Simulation summary

At the r²SCAN level, Hf1 O2 Ti2 (Cmmm) shows a shear modulus μ of 125 GPa and a Young's modulus of 311 GPa.
According to GGA-PBE, TiV2B6 (R-3m) has an average volume per atom of 8 Å³/atom.